Crystal; System; Functional; Remark; XPS chemical shift of Ga 2p3/2 from the substrate component [eV]
bare β-Ga2O3(010); "surface Ga atom (bonded to 3 O, and to N of the adsorbate; 0.2 Å below the adsorbate-free surface's top heavy atom) beside reacted trisilylamine (split into H8NSi3 (on Ga and O) and H (on Ga)), coverage 0.73 per nm²"; HSE06 ΔSCF on r2SCAN+rVV10 geometries; "its lab check passed, but had no case like this; the surface is metastable, as it has a lower form; other products may be lower"; 0.04
bare, unpassivated (10-10) GaN; "surface Ga atom (bonded to 3 N, and to Cl of the adsorbate; 0.1 Å below the adsorbate-free surface's top heavy atom; Ga-N 1.82 to 1.94 Å, Ga-adsorbate Cl 2.31 Å; one of 2 alike) beside intact adsorbed Si2Cl6, coverage 1.01 per nm²"; PBEsol ΔSCF on r2SCAN+rVV10 geometries; "its lab check passed, but had no case like this; partly dissociated, with a bond stretched by over 18%; at best metastable, as a reacted form is lower"; 0.23